Computed values

Compound  Space group  System  Method  Remark  Result
Ti₂Au  I4/mmm  neutral interstitial hydrogen atom, 27-atom cell  r2SCAN  -  density of states within about 0.4 eV of the Fermi level 0.743 states/eV per atom
Ca₃La₂  R3̄m  -  HSE12s  -  density of states within about 0.4 eV of the Fermi level 1.065 states/eV per atom
Cu₂SnS₃ (dicopper tin trisulfide)  Fdd2  (010) slab, 17.1 Å film  HSE06  doubtful: it includes the strain energy of another functional's geometry  surface energy 0.43 J/m2
Te₂As₂S  P1̄  two-dimensional structure, 2 layers  r2SCAN+D3(BJ)  -  mean distance to the nearest neighbour 2.435 Å; height between the outermost atoms 13.16 Å; mean spacing of the layers 7.525 Å
Ca₂SbAt  R3̄m  bromine substitutional on astatine, 1 in 7  HSE06  -  calculated widest gap near the Fermi level 1.715 eV; calculated gap between filled and empty levels 1.715 eV
MgRu₂Ge₂  I4/mmm  -  PET-OMAD-S (machine-learned potential)  -  elastic constant C44 17.91 GPa; Poisson's ratio (Hill average) 0.384; longitudinal speed of sound in a polycrystal 4.859 km/s; transverse speed of sound in a polycrystal 2.110 km/s; elastic Debye temperature 277.1 K
α-osmium tetraphosphide  P2₁/c  ruthenium substitutional on osmium, 1 in 6  PBEsol+DMFT  -  largest lasting moment of a d shell in the paramagnet 0.000 μB; largest instantaneous moment of a d shell 1.310 μB
HfTi₃Ta₄Si₄  Amm2  -  SG4  -  volume 16.6 Å³/atom
Rb2PdAgF6  I4/mmm  neutral F vacancy (site 1 of 2), 30-atom cell, from the pure elements  PBEsol  -  formation energy 2.78 eV
Sr₂TeH₂  C2/m  -  BEEF-vdW  -  calculated band gap 1.83 eV
Ga2Si2O7  P21/c  (010) surface, 9.4 Å film  PBEsol  -  electron affinity 5.16 eV
Ag₅Cu  P3̄m1  -  r2SCAN  -  density of states within about 0.2 eV of the Fermi level 0.260 states/eV per atom
MoRhP  Pnma  neutral rhodium vacancy, 24-atom cell, from the pure elements  PBEsol  -  formation energy 1.94 eV
β-CsBiS₂(001) slab  P2₁/c  10.8 Å film  HSE06  -  electron affinity 2.23 eV
LaPtNiAl  R3m  iron substitutional on aluminum, 1 in 8  PBEsol  -  substitution energy 1.68 eV
Sc₆ReO₁₂  R3̄  -  HSE06  -  largest spin moment on one atom 0.549 μB
MgBeSi₂As₂P₂  C2  -  HSE06  -  electron effective mass 0.36 m_e
SrZnSn₂(010) slab  P2₁/m  9.0 Å film  r2SCAN+SOC  -  work function 3.83 eV
Ni7Zn3  C2/m  -  r2SCAN  -  density of states within about 0.2 eV of the Fermi level 0.673 states/eV per atom; spin polarisation near the Fermi level -48.21 %; largest spin moment on one atom 0.531 μB
U2SbN2  I4/mmm  (101) surface, 10.9 Å film  PBEsol  -  mean distance to the nearest neighbour 2.352 Å; distance between the film's outermost nuclei 9.377 Å; shortest distance between two atoms 2.093 Å
GaAl₄P₂Sb₃(010) slab  Cm  8.3 Å film  r2SCAN+rVV10  -  electron affinity 4.17 eV
MnIrPt₂  P4/mmm  -  PBEsol  -  density of states within about 0.4 eV of the Fermi level 0.880 states/eV per atom; largest spin moment on one atom 3.422 μB
SrPdIn(001) slab  Pnma  4.2 Å film  HSE06  doubtful  density of states within about 0.2 eV of the Fermi level 0.581 states/eV per atom
Ge₄Se₇O  P1  -  MACE-MPA-0 (machine-learned potential)  -  volume 27.3 Å³/atom
Pb₄SSe₃  Imm2  neutral antisite lead on the selenium sublattice (site 2 of 2), 32-atom cell  HSE06  -  calculated gap between filled and empty levels 0.000 eV
Sc3BiTe2  I4/mmm  (100) surface, 8.3 Å film  PBEsol  -  density of states within about 0.2 eV of the Fermi level 0.742 states/eV per atom
AgBiSBr₂  Cmcm  chlorine substitutional on sulfur, 1 in 6  N12  -  calculated widest gap near the Fermi level 0.375 eV; calculated gap between filled and empty levels 0.000 eV
PtNi₂(010) slab  C2/m  5.5 Å film  r2SCAN  -  density of states within about 0.2 eV of the Fermi level 1.195 states/eV per atom; spin polarisation near the Fermi level -71.56 %; largest spin moment on one atom 0.982 μB
BaRuPtO₆(112̄0) slab  P312  5.3 Å film  r2SCAN  -  electron affinity 5.53 eV
IrCu₇  Fm3̄m  neutral antisite copper on the iridium sublattice, 32-atom cell  HSE06  -  density of states within about 0.4 eV of the Fermi level 0.262 states/eV per atom
Fe4PdNi5  Pmmm  (110) surface, 8.2 Å film  EAM (force field)  -  surface energy 1.53 J/m2
Tl5Cl3Br2  C2/m  (010) surface, 4.4 Å film  vdW-DF2  -  electron affinity 2.68 eV